Computed values

HSE06 gives Pb substituting for Ru in Lu2Ru2O7 [Fd-3m] (1 in 8) (remark: doubtful: it includes the strain energy of another functional's geometry) an energy of substitution of 1.39 eV.

HSE06 predicts that a silver-on-platinum substitution (site 1 of 2) in YRh₂Pt [C2/m, no. 12] (1/9 substitution) has a D(E) averaged from about 0.4 eV below to about 0.4 eV above EF of 0.457 states/eV per atom.

PBEsol gives In₆AlGaAs₆P₂ [I4/mmm, no. 139] a mean atomic volume of 21.1 Å³/atom.

HISS predicts that the (010) facet of Au₆Ag₂Ge [Cmmm, no. 65] (21.1 Å slab) (remark: doubtful: it includes the strain energy of another functional's geometry) has a γ_surf of 0.97 J/m2.

PBEsol gives Ag₂Sb₂SeS₅ [Cm, no. 8] a calculated energy band gap of 0.00 eV.

PBEsol gives NbRu₅Al₄ [P4/mmm, no. 123] an incompressibility of 224 GPa.

EAM (force field) gives Fe2CoPt5Ni4 [P1] an isotropic shear modulus μ (Hill approximation) of 49.47 GPa, an aggregate Young's modulus Y (VRH) of 137.0 GPa, a frequency of the highest optical mode at Γ in the computed cell of 265.7 cm-1, an E_mix (ref. FePt₃Ni₂ and FeCo₃Ni₂, both P1̄) of -23.87 meV/atom, a Poisson's ratio (Voigt–Reuss–Hill average) of 0.385 and a polycrystalline longitudinal elastic wave velocity vl of 4.131 km s⁻¹.

r2SCAN+SOC gives TiTaNb₂C₃ [R3m, no. 160] a D(E) averaged from about 0.2 eV below to about 0.2 eV above EF of 0.457 states/eV per atom.